Pd at the Σ9 symmetric tilt grain boundary with [1-10] tilt axis and (114) habit plane in fcc Cu, one impurity atom per 1.08 nm² by r²SCAN (remark: this method missed its lab check) -> solute segregation energy to the lowest-energy site from a substitutional site in bulk Cu (negative if bound) -0.33 eV